First-principles data

Calculations on potassium sodium iron oxide (KNa₂FeO₃) (space group No. 62) with r²SCAN+U yield a formation energy of -1.70 eV per atom.